With ωB97X-D3(BJ), we obtain for the gas-phase protolysis InCp + HI → InI + CpH a In-I distance (new bond in the first product) of 2.70 Å, a In-I Mayer bond order (new bond in the first product) of 1.00, a Hirshfeld charge on the In in the first product of 0.30 e, a H-C distance (new bond in the second product) of 1.11 Å and a H-C Mayer bond order (new bond in the second product) of 0.92.